Calculated properties

monoclinic CaPdO2 [C2/m, monoclinic], (10-1) slab by r2SCAN meta-GGA -> surface energy γ 0.58 J m⁻²